{"compound": "amorphous In2O3", "system": "In atom (neighbours O at 2.04, 2.06, 2.09 and 2.10 Å; nearest metal In at 3.29 Å; 2.84 Å from the defect) at interstitial H (charge +1; as a hydroxyl; nearest metals In at 2.7 Å, In at 2.8 Å, In at 3.1 Å, In at 3.2 Å and In at 3.2 Å)", "method": "r2SCAN meta-GGA", "remark": "such values missed their lab check, which had only other elements; a learned potential made the glass; includes a lasting rearrangement of the glass", "quadrupole coupling constant C_Q of ¹¹⁵In [MHz]": -227, "quadrupolar asymmetry parameter ηQ": 0.55}